DFT-LDA predicts that MgHgZnS₃ in P3m1 has a cell volume per atom of 22.0 Å³/atom.
r2SCAN+D3(BJ) predicts that Pd2Sn3 in P63/mmc (-4.5% biaxial strain in the (10-10) plane) has a calculated band gap Eg of 0.00 eV.
SevenNet-l3i5+D3(BJ) (machine-learned potential) gives CsTaAs2O8 in C2/m a formation energy of -1.85 eV atom⁻¹.
HSE gives MnPd₂Ag in P4/mmm (P = 16 GPa) a cell volume per atom of 14.3 Å³/atom.
optPBE-vdW predicts that Mg₂MnTeO₆ in P1 (parallel spin configuration) has a maximum site-projected spin moment of 4.379 μB.
GGA-PBEsol predicts that Mg₂MnSe₃ in Imm2 (parallel spin configuration) has a magnetization M of 0.83 Bohr magnetons per atom.
CHGNet 0.3.0 (machine-learned potential) predicts that LiCoSi2O6 in R3 has a lowest zone-center optical phonon frequency (negative if imaginary) of 254.6 1/cm.
GGA-PBEsol predicts that TaPt₂Ni in Pmmn has a formation energy of -0.69 eV atom⁻¹.
GGA-PBEsol predicts that Ta₂GaC in P6₃/mmc (P = 15 GPa) has an average DOS within approximately ±0.2 eV of the Fermi level of 0.341 states/eV per atom.
HSE predicts that CoPSe in P2₁/c (P = 6 GPa) has a calculated band gap Eg of 0.93 eV.
BLYP gives Mg5ZnSe3Te3 in P3m1 (-1.5% biaxial strain in the (11-20) plane) a calculated minimum vertical band gap of 1.602 eV.
HSE predicts that Ni₃Co₃Ga₂ in Pmmm (biaxially strained by +1.2% in the (001) plane) (remark: doubtful: it relaxed to a cell whose proportions differ from the given one's by over 8%) has a cell volume per atom of 12.1 Å³/atom.
HSE12 predicts that Cd₂Ga₂Sn₃ in P-1 (P-1 ordering, 50% unlike pairs) has a calculated band gap Eg of 0.00 eV.
GFN1-xTB (tight binding) gives TiCo₂NiSi₅ in P3m1 a cell volume per atom of 14.1 Å³/atom.
vdW-DF2 gives TiTcPtAl in F-43m a bulk modulus B0 of 181 GPa.
rVV10 predicts that C₁₂H₁₀O₂ in P2₁/c has a formation energy of -0.06 eV atom⁻¹.
r²SCAN predicts that TiV₃Mo₈ in P-4m2 has a cell volume per atom of 16.4 Å³/atom.
MACE-MPA-0 (machine-learned potential) predicts that AuAgIn2 in P3m1 (at 2 GPa) (remark: doubtful: it relaxed to a cell whose proportions differ from the given one's by over 8%) has a cell volume per atom of 21.3 Å³/atom.
rVV10 gives MgCr₂Cl₆ in C2/m a lowest zone-center optical phonon frequency (negative if imaginary) of -157.8 1/cm.
RPA@r2SCAN predicts that Hf₄NbC₅ in I4/m has a formation energy of -0.99 eV atom⁻¹.
MS1 predicts that Cd₃MnS₃Se in Amm2 (+2% biaxial (001) strain at constant perpendicular cell length) has a magnetization M of 0.62 Bohr magnetons per atom.
r²SCAN predicts that NaLiRaSnSe4 in I-4 (-1.6% biaxial strain in the (001) plane) has an onset of the high-absorption region (α ≥ 10/μm) of 2.984 eV, an optical reflectance for 589 nm light of 19.03 %, a refractive index at 589 nm of 2.548, an imaginary part of the refractive index at 589 nm of 0.000, a refractive index at 193 nm of 1.966 and an imaginary part of the refractive index at 193 nm of 1.696.
GGA-PBEsol gives SrAg₂Te₂ in C2/c (remark: doubtful) a hole effective mass (harmonic mean over directions) of 0.381 m_e.
HSE gives B₆As₅Sb in Cm (biaxially strained by +1% in the (001) plane) a cell volume per atom of 14.5 Å³/atom.